Computed values

| Crystal | Space group | Case | Functional | Result |
|---|---|---|---|---|
| tin carbide Sn7C | P-43m, #215 | +1.5% shear strain between [001] and [110] | HSE06 | electronic DOS in a window of about ±0.2 eV centered on the Fermi energy 0.176 states/eV per atom; strain-induced change in total energy 0.653 meV atom⁻¹; shear stress component 0.494 GPa |
| intermetallic MgAgAl4 | C2/m, #12 | - | PBEsol | electronic DOS in a window of about ±0.2 eV centered on the Fermi energy 0.371 states/eV per atom |
| intermetallic SrMg3Cd2 | P6/mmm, #191 | - | OFR2 | electronic DOS in a window of about ±0.2 eV centered on the Fermi energy 0.517 states/eV per atom |
| Co3Si | P63/mmc | +3% biaxial strain in the (10-10) plane, other dimensions held | HISS | electronic DOS in a window of about ±0.2 eV centered on the Fermi energy 0.464 states/eV per atom; strain-induced change in total energy 36.45 meV atom⁻¹; average of the two in-plane principal stresses (tension taken as positive) 18.44 GPa |
| intermetallic FePt2Ni | P4/mmm, #123 | -0.75% uniaxial strain along [001] | r2SCAN+rVV10 | electronic DOS in a window of about ±0.2 eV centered on the Fermi energy 0.597 states/eV per atom; average Fermi velocity 4.280 10⁵ m/s; electron spin polarization in an energy window around EF -55.28 %; maximum atom-resolved spin moment 3.442 μB |
| intermetallic MgYAl | P6_3/mmc, #194 | - | WC | electronic DOS in a window of about ±0.2 eV centered on the Fermi energy 0.756 states/eV per atom |
| Hf2ScN | P63/mmc | +2.4% uniaxial strain along [11-20], other dimensions held | TASK | electronic DOS in a window of about ±0.2 eV centered on the Fermi energy 0.632 states/eV per atom |
| MgPd2Ga | P4/mmm | - | BLYP | electronic DOS in a window of about ±0.2 eV centered on the Fermi energy 0.446 states/eV per atom; average Fermi velocity 6.358 10⁵ m/s |
| iridium platinum germanide IrPtGe | F-43m, #216 | - | PBEsol+SOC | electronic DOS in a window of about ±0.2 eV centered on the Fermi energy 0.346 states/eV per atom |
| TaW2Ru2 | I4/mmm | - | PBEsol+SOC | electronic DOS in a window of about ±0.2 eV centered on the Fermi energy 1.110 states/eV per atom |
| InAl3N2As2 | P3m1 | +3.6% shear strain between [1-100] and [11-20] | HSE12s | electronic DOS in a window of about ±0.2 eV centered on the Fermi energy 0.034 states/eV per atom; strain-induced change in total energy 2.733 meV atom⁻¹; shear stress component 1.387 GPa |
| RuPdNi2Si2 | P4mm | - | PBEsol | electronic DOS in a window of about ±0.2 eV centered on the Fermi energy 0.552 states/eV per atom; modulus of rigidity (Hill average) 66.43 GPa; Hill Young's modulus EH 181.9 GPa; elastic constant C11 260.3 GPa; elastic constant C12 229.2 GPa; elastic constant C13 187.0 GPa |